Crystal; Symmetry; Functional; C13 [GPa]; C33 [GPa]; C44 [GPa]; ν_VRH; Longitudinal wave velocity of the polycrystalline aggregate [km/s]; Polycrystalline transverse sound velocity [km/s]
Ti2W; #139; DFT (PBEsol); 115.3; 189.1; 26.73; 0.373; 4.641; 2.090